r²SCAN gives ordered CuGaSe0.5Te1.5 (C2) (-2.4% biaxial strain in the (001) plane) a lowest optical phonon at the zone centre (negative if imaginary) of 58.91 cm⁻¹.
PBEsol on HSE06 bands with spin–orbit coupling gives magnesia (-2% uniaxial strain along [001]) an electron mobility at 300 K (mean over directions) of 297.6 cm²/(V s), an electron mobility at 300 K (along the stress) of 295.6 cm²/(V s) and an electron mobility at 300 K (across the stress, on average) of 298.6 cm²/(V s). As measured, unstrained MgO (Fm-3m) has an electron mobility of 10 cm²/(V s).